| Formula | Space group | Functional | Color coordinate L* | CIELAB red-green coordinate a* | Color parameter b* | CIELAB chroma C* |
|---|---|---|---|---|---|---|
| AuSc4TeSe2 | P2/m | r2SCAN meta-GGA | 70 | -4 | 21 | 21 |
| Li2Mg2NiPtIn2 | P-4m2, #115 | r2SCAN meta-GGA | 80 | -5 | 21 | 22 |
| TiZn | P4/mmm, #123 | r2SCAN meta-GGA | 76 | 3 | -1 | 3 |
| Ca2Rh3P3 | Immm, #71 | r2SCAN meta-GGA | 76 | 4 | 2 | 4 |
| Ti2NbIr | Fm-3m, #225 | r2SCAN meta-GGA | 80 | -2 | -4 | 5 |
| RuRhPt2 | R3m, #160 | r2SCAN meta-GGA | 91 | 0.00 | 3 | 3 |
| La8Au2Al | Imm2, #44 | r2SCAN meta-GGA | 86 | -1 | 4 | 4 |
| Sc6RuSn2 | P-62m | r2SCAN meta-GGA | 73 | -2 | 0.00 | 2 |
| Y5Cu2Au3Al15 | I4mm, #107 | r2SCAN meta-GGA | 81 | 0.00 | 1 | 1 |
| Mn3Si4 | I4/mmm, #139 | r2SCAN meta-GGA | 75 | -2 | 3 | 3 |
| Ba2Ir12Si7 | P-6, #174 | r2SCAN meta-GGA | 77 | 3 | 1 | 3 |
| BaAg2AlS4 | I222 | r2SCAN meta-GGA | 41 | 7 | -9 | 11 |
| Y4BiAsTe2 | P2/m, #10 | r2SCAN+rVV10 | 61 | -3 | -4 | 4 |
| ScGaSn2 | P4/mmm, #123 | r2SCAN meta-GGA | 87 | 0.00 | 3 | 3 |
| Ag4Au3 | Immm | r2SCAN meta-GGA | 95 | -10 | 35 | 36 |
| CaMg2Pt | Pnma, #62 | r2SCAN meta-GGA | 84 | 0.00 | 6 | 6 |
| Ag5In2Sn2 | P-1, #2 | r2SCAN meta-GGA | 91 | -1 | 0.00 | 1 |
| Hf6IrIn2 | P-62m, #189 | r2SCAN meta-GGA | 75 | 1 | 2 | 2 |
| CaPdSi | Imm2, #44 | r2SCAN meta-GGA | 77 | -1 | 9 | 9 |
| K3In2Bi2 | Immm, #71 | r2SCAN+rVV10 | 63 | 2 | -7 | 8 |
| Cu2Ag3In4 | C2/m, #12 | r2SCAN meta-GGA | 88 | 1 | 3 | 3 |
| HfZn | Cmcm | r2SCAN meta-GGA | 72 | 1 | 5 | 5 |
| Ru2Rh9Pt | P4/mmm, #123 | r2SCAN meta-GGA | 92 | 0.00 | 3 | 3 |
| La2ScHfAs4 | P2/m, #10 | r2SCAN meta-GGA | 69 | -2 | 1 | 2 |
| Ni2TaSn | P63/mmc, #194 | r2SCAN meta-GGA | 77 | -4 | 2 | 5 |
| Pt8Al | I4/mmm, #139 | r2SCAN meta-GGA | 86 | -1 | 5 | 5 |
| Mo3Al2Si4 | C2, #5 | r2SCAN meta-GGA | 74 | 0.00 | -1 | 1 |
| Pd6CuZn5 | Cmmm, #65 | r2SCAN meta-GGA | 80 | 2 | 4 | 4 |
| FeCo2Pt | I-4m2, #119 | r2SCAN meta-GGA | 82 | 1 | 1 | 1 |
| Ca2PdIn3 | P63/mmc, #194 | r2SCAN meta-GGA | 80 | -2 | 3 | 3 |
| CaAu4Ge | Pmma, #51 | r2SCAN meta-GGA | 80 | -2 | 2 | 2 |
| body-centered cubic Pd | - | r2SCAN meta-GGA | 87 | 2 | 6 | 7 |